[rev-vdW-DF2] Al(C2H5)Br adsorbate on D0₂₃-type ZrAl3(110), Al termination: d(Al_ads–Zr_surf), shortest = 2.80 Å, shortest Al(adsorbate)–Al(surface) bond length = 2.86 Å, d(Br_ads–Al_surf), shortest = 2.54 Å, d_Al–Br of the adsorbed species = 2.59 Å, d_Al–C of the adsorbed species = 1.99 Å, longest C-H bond length in the adsorbate = 1.11 Å
[LAK on r2SCAN geometries] amorphous In-Ga-Zn oxide (In:Ga:Zn = 2:3:1), Ga atom (bonded to 4 O; 2.49 Å from the defect) at interstitial H (charge -1; as a hydroxyl; nearest metals Ga at 2.4 Å, Ga at 2.5 Å, In at 2.6 Å, Ga at 2.8 Å and In at 3.2 Å) (remark: such values missed their lab check; a learned potential made the glass; the structure isn't a minimum in HSE06; metals trap two of the electrons, and in HSE06 such forms are almost never as stable as charge +1): C_Q(⁷¹Ga) = 24.0 MHz
[r2SCAN with a full core hole] amorphous 3:2:1 indium-gallium-zinc oxide, O atom (neighbours In at 2.06 Å (which has 5 O), In at 2.07 Å (6 O), In at 2.14 Å (6 O)), defect-free, melt-quenched sample 5, broadened by 1 eV, energy scale aligned to the experimental peak of ZnO (remark: not checked against measurements; a learned potential made the glass): peak absorption cross section at the oxygen K edge (1st peak out of 2) = 1.09 Mb, maximum cross-section σ_max of O K-edge absorption peak 2 of 2 = 0.80 Mb
[r2SCAN on r2SCAN+rVV10 geometries] HfS2 (P-3m1) with 5.56% of the S sites occupied by N (1.7×10²¹ cm⁻³), non-SOC calculation, bulk layered phase, ordered array of charge-neutral dopants, undoped lattice constants from r2SCAN+rVV10 (remark: not checked against measurements): E_VBM − EF of the pure host at equal hole concentration with a homogeneous compensating background charge = 0.254 eV
[LAK on r2SCAN geometries] amorphous In-Ga mixed oxide with a molar In-to-Ga ratio of 2:1, O atom (bonded to 4 In; 2.93 Å from the defect) at an O vacancy (charge +2; the missing O was bonded to 2 In and 1 Ga; nearest metals Ga at 2.0 Å, In at 2.2 Å, In at 2.6 Å, In at 3.0 Å and Ga at 3.4 Å) (remark: such values missed their lab check; a learned potential made the glass; the sign means little, as η is near 1): C_Q (e²qQ/h) of ¹⁷O = -2.20 MHz
[r2SCAN+rVV10] a-Y2O3, one Ar atom, at the migration bottleneck of one glass model, centred 1.89 Å from the nearest atom before gas insertion, tightest contact 2.43 Å from guest Ar to host O (remark: not checked against measurements; a learned potential made the glass; bonds of the glass change; the gas only turns or shifts at the saddle; the barrier is only a lower bound for its path; a lower path may be missing): energy barrier for permeation from the gas phase to the highest saddle point on the most favourable path through the glass = 4.00 eV, ETS − E_min for diffusion (TS: highest point of the easiest path through the glass, min: lowest-energy site) = 2.91 eV, ZPE correction to the activation energy of permeation = 0.03 eV
[ωB97M-V/SMD//B3LYP-D4] intermediate in the aqueous cleavage of the Si-Cl bond of Si(SiH3)3-Cl (a cluster model of silicon after a halogen's etch) by HO2⁻ (keeping its O-O bond), 3 further explicit waters, etchant at 1 mol/L, associative path; at this point: adduct: Wiberg bond order between the central Si and the leaving Cl = 0.21, q_IAO(central Si) = 0.40 e, IAO charge on the leaving Cl = -0.72 e, Wiberg bond index of the newly formed Si–O bond = 0.55
[binary-encounter-Bethe (BEB) theory on G0W0 levels//ωB97X-D3(BJ)] gaseous NiCp, name: (cyclopentadienyl)nickel (remark: not checked against measurements): electron-impact total ionization cross section (TICS) at 50 eV = 15.3 Å², electron-impact total ionization cross section (TICS) at 70 eV = 16.4 Å², electron-impact total ionization cross section (TICS) at 100 eV = 16.4 Å², electron-impact total ionization cross section (TICS) at 200 eV = 13.9 Å², electron-impact total ionization cross section (TICS) at 500 eV = 8.81 Å², electron-impact total ionization cross section (TICS) at 1000 eV = 5.54 Å²
[LAK + Landauer transport] Σ3 (112)[1-10] symmetric tilt grain boundary in L1₂ Al3Sc with W at the Sc site, solute coverage of 0.61 nm⁻² (remark: the same calculation in r2SCAN missed its lab check on pure metals' clean boundaries; may not be converged): solute contribution to the specific grain boundary resistance = 0.12 fΩ m², ASR (area-specific resistance) = 1.90 fΩ m², 1 − T̄ (T̄ = mean electron transmission probability) = 51.5 %, area-normalized Landauer conductance = 0.2719 ×10¹⁵ S/m²
[RPBE//rev-vdW-DF2] elementary step *SiH3Br → *SiH3 + *Br over Sc/Si-terminated ScSi(010) (lattice parameters ordered c < a < b) (remark: not checked against measurements): reaction energy E_rxn, non-interacting separate adsorbates = -1.40 eV
[HSE] WO3 (P21/c), Sr on W's site: nearest-neighbor Sr-O distance (charge state -2) = 2.28 Å, distance of the Sr atom from the lattice site, charge -2 = 0.36 Å, nearest-neighbor Sr-O distance (charge state -4) = 2.26 Å, distance of the Sr atom from the lattice site, charge -4 = 0.16 Å
[transition-state theory on PBEsol] a single Mg adatom at an A step (with a square microfacet) of Ru(0001) (remark: the same calculation in r2SCAN+rVV10 missed its lab check on barriers): jump rate per path parallel to the step at its foot, 25 °C = 6.3e+07 s⁻¹, jump rate per path parallel to the step at its foot, 100 °C = 5.9e+08 s⁻¹, jump rate per path parallel to the step at its foot, 250 °C = 7.5e+09 s⁻¹, jump rate per path parallel to the step at its foot, 400 °C = 3.1e+10 s⁻¹